Simulation summary

monoclinic Bi2TaNbO8 in #6; SevenNet-0 (machine-learned potential) (remark: doubtful: the cell and its end members may not have kept one structure); alloy formation enthalpy from the Pmn21 parent compounds BiTaO4 and BiNbO4: -1.101 meV/atom